PBEsol run on Ca2Pt5AuAl4 [Cmmm, No. 65], uniaxial strain ∥ [001]: +1.5% finished: uniaxial tensile stress (negative in compression) = 3.173 GPa